{"compound": "SrFe2(PO4)2·2H2O", "space_group": "C2/m", "method": "r2SCAN+U", "2p orbital population per O atom (occupied states)": 5.1, "normalized first moment of the occupied O 2p projected density of states about the VBM [eV]": -4.66}
{"compound": "LaRh3SnB", "space_group": "Cmcm", "method": "r2SCAN", "5d orbital population per La atom (occupied states)": 1.9, "occupied La 5d band centre relative to EF [eV]": -2.43, "4f orbital population per La atom (occupied states)": 0.2, "occupied La 4f band centre relative to EF [eV]": -1.56, "4d orbital population per Rh atom (occupied states)": 8.3, "occupied Rh 4d band centre relative to EF [eV]": -2.61}
{"compound": "Sc3HfIn4", "space_group": "Pmma", "method": "r2SCAN", "3d orbital population per Sc atom (occupied states)": 1.9, "occupied Sc 3d band centre relative to EF [eV]": -1.48, "5d orbital population per Hf atom (occupied states)": 3.1, "occupied Hf 5d band centre relative to EF [eV]": -1.85, "5s orbital population per In atom (occupied states)": 1.1, "occupied In 5s band centre relative to EF [eV]": -6.10}
{"compound": "tetragonal LaAu2Al2", "space_group": "I4/mmm, tetragonal", "method": "r2SCAN", "5d orbital population per La atom (occupied states)": 2.1, "occupied La 5d band centre relative to EF [eV]": -2.30, "4f orbital population per La atom (occupied states)": 0.2, "occupied La 4f band centre relative to EF [eV]": -1.81, "5d orbital population per Au atom (occupied states)": 9.5, "occupied Au 5d band centre relative to EF [eV]": -5.40}
{"compound": "trigonal La9Sn3C2", "space_group": "P-3m1, trigonal", "method": "r2SCAN", "5d orbital population per La atom (occupied states)": 2.1, "occupied La 5d band centre relative to EF [eV]": -1.81, "4f orbital population per La atom (occupied states)": 0.2, "occupied La 4f band centre relative to EF [eV]": -1.55, "5s orbital population per Sn atom (occupied states)": 1.4, "occupied Sn 5s band centre relative to EF [eV]": -7.14}
{"compound": "rhombohedral Cm2Rh3Cu", "space_group": "R-3m, rhombohedral", "method": "r2SCAN", "3d orbital population per Cu atom (occupied states)": 9.6, "occupied Cu 3d band centre relative to EF [eV]": -3.04}
{"compound": "monoclinic La11Ni4Si6", "space_group": "C2/m, monoclinic", "method": "r2SCAN", "3p orbital population per Si atom (occupied states)": 3.1, "occupied Si 3p band centre relative to EF [eV]": -1.70}
{"compound": "monoclinic C8H12N2O6", "space_group": "P2_1, monoclinic", "method": "r2SCAN+rVV10", "2p orbital population per N atom (occupied states)": 3.2, "normalized first moment of the occupied N 2p projected density of states about the VBM [eV]": -5.92}
{"compound": "Sr2Zn15In2", "space_group": "R-3m", "method": "r2SCAN", "3d orbital population per Zn atom (occupied states)": 10, "occupied Zn 3d band centre relative to EF [eV]": -7.71, "5s orbital population per In atom (occupied states)": 1.5, "occupied In 5s band centre relative to EF [eV]": -6.11, "5p orbital population per In atom (occupied states)": 3.3, "occupied In 5p band centre relative to EF [eV]": -3.66}
{"compound": "LaHfF7", "space_group": "P21", "method": "r2SCAN", "5d orbital population per La atom (occupied states)": 0.8, "normalized first moment of the occupied La 5d projected density of states about the VBM [eV]": -2.02, "4f orbital population per La atom (occupied states)": 0.2, "normalized first moment of the occupied La 4f projected density of states about the VBM [eV]": -1.26, "5d orbital population per Hf atom (occupied states)": 1.4, "normalized first moment of the occupied Hf 5d projected density of states about the VBM [eV]": -2.52}
{"compound": "monoclinic P4O3S6", "space_group": "P2_1/m, monoclinic", "method": "r2SCAN+rVV10", "3p orbital population per P atom (occupied states)": 1.9, "normalized first moment of the occupied P 3p projected density of states about the VBM [eV]": -5.05, "2p orbital population per O atom (occupied states)": 4.7, "normalized first moment of the occupied O 2p projected density of states about the VBM [eV]": -5.58, "3p orbital population per S atom (occupied states)": 4.3, "normalized first moment of the occupied S 3p projected density of states about the VBM [eV]": -1.99}
{"compound": "tetragonal Y4CuAl3", "space_group": "P4/mmm, tetragonal", "method": "r2SCAN", "4d orbital population per Y atom (occupied states)": 2.2, "occupied Y 4d band centre relative to EF [eV]": -1.95, "3d orbital population per Cu atom (occupied states)": 9.7, "occupied Cu 3d band centre relative to EF [eV]": -3.10, "3p orbital population per Al atom (occupied states)": 2.2, "occupied Al 3p band centre relative to EF [eV]": -2.03}
{"compound": "hexagonal Y2CuAuO4", "space_group": "P-6m2, hexagonal", "method": "r2SCAN", "2p orbital population per O atom (occupied states)": 5.0, "normalized first moment of the occupied O 2p projected density of states about the VBM [eV]": -3.59}
{"compound": "Cs2NaAu2", "space_group": "C2/c", "method": "r2SCAN", "5p orbital population per Cs atom (occupied states)": 6.0, "occupied Cs 5p band centre relative to EF [eV]": -10.56, "5d orbital population per Au atom (occupied states)": 9.9, "occupied Au 5d band centre relative to EF [eV]": -4.07}
{"compound": "monoclinic RhSbP", "space_group": "P2_1/c, monoclinic", "method": "r2SCAN", "4d orbital population per Rh atom (occupied states)": 8.3, "normalized first moment of the occupied Rh 4d projected density of states about the VBM [eV]": -3.35, "5s orbital population per Sb atom (occupied states)": 1.6, "normalized first moment of the occupied Sb 5s projected density of states about the VBM [eV]": -9.34, "5p orbital population per Sb atom (occupied states)": 3.1, "normalized first moment of the occupied Sb 5p projected density of states about the VBM [eV]": -3.35}
{"compound": "cubic Ca5B3N6", "space_group": "Im-3m, cubic", "method": "r2SCAN", "2p orbital population per B atom (occupied states)": 1.5, "occupied B 2p band centre relative to EF [eV]": -6.85, "2p orbital population per N atom (occupied states)": 4.5, "occupied N 2p band centre relative to EF [eV]": -6.07}
{"compound": "TiNbO4", "space_group": "Cmmm", "method": "r2SCAN+U", "3d orbital population per Ti atom (occupied states)": 2.0, "occupied Ti 3d band centre relative to EF [eV]": -4.73, "4d orbital population per Nb atom (occupied states)": 2.6, "occupied Nb 4d band centre relative to EF [eV]": -6.29, "2p orbital population per O atom (occupied states)": 4.9, "occupied O 2p band centre relative to EF [eV]": -5.51}
{"compound": "tetragonal Ta2VFe5B2", "space_group": "P4/mbm, tetragonal", "method": "r2SCAN", "5d orbital population per Ta atom (occupied states)": 4.0, "occupied Ta 5d band centre relative to EF [eV]": -3.16, "3d orbital population per V atom (occupied states)": 3.9, "occupied V 3d band centre relative to EF [eV]": -2.49, "3d orbital population per Fe atom (occupied states)": 6.9, "occupied Fe 3d band centre relative to EF [eV]": -2.31}
{"compound": "rhombohedral RbMnBrCl2", "space_group": "R-3m, rhombohedral", "method": "r2SCAN+U+rVV10", "3p orbital population per Cl atom (occupied states)": 5.7, "normalized first moment of the occupied Cl 3p projected density of states about the VBM [eV]": -2.25}
{"compound": "trigonal KUTaS6", "space_group": "P312, trigonal", "method": "r2SCAN+rVV10", "3p orbital population per K atom (occupied states)": 6.0, "normalized first moment of the occupied K 3p projected density of states about the VBM [eV]": -12.64, "6d orbital population per U atom (occupied states)": 2.9, "5f orbital population per U atom (occupied states)": 2.8, "normalized first moment of the occupied U 5f projected density of states about the VBM [eV]": -1.09, "5d orbital population per Ta atom (occupied states)": 3.5}
{"compound": "orthorhombic La5GeBi2", "space_group": "Pbam, orthorhombic", "method": "r2SCAN+rVV10", "5d orbital population per La atom (occupied states)": 2.2, "occupied La 5d band centre relative to EF [eV]": -1.58, "4f orbital population per La atom (occupied states)": 0.1, "occupied La 4f band centre relative to EF [eV]": -1.42, "4s orbital population per Ge atom (occupied states)": 1.3, "occupied Ge 4s band centre relative to EF [eV]": -7.79}
{"compound": "EuPtH6", "space_group": "R-3m", "method": "r2SCAN", "1s orbital population per H atom (occupied states)": 1.1, "occupied H 1s band centre relative to EF [eV]": -5.62}
{"compound": "cubic LaPd4Sn12", "space_group": "Im-3, cubic", "method": "r2SCAN", "5s orbital population per Sn atom (occupied states)": 1.5, "occupied Sn 5s band centre relative to EF [eV]": -7.06, "5p orbital population per Sn atom (occupied states)": 2.5, "occupied Sn 5p band centre relative to EF [eV]": -2.79}
{"compound": "orthorhombic Ba3Zn2Ge3", "space_group": "Cmcm, orthorhombic", "method": "r2SCAN", "5p orbital population per Ba atom (occupied states)": 6.0, "occupied Ba 5p band centre relative to EF [eV]": -14.13, "3d orbital population per Zn atom (occupied states)": 10, "occupied Zn 3d band centre relative to EF [eV]": -7.60, "4s orbital population per Ge atom (occupied states)": 1.7, "occupied Ge 4s band centre relative to EF [eV]": -8.27}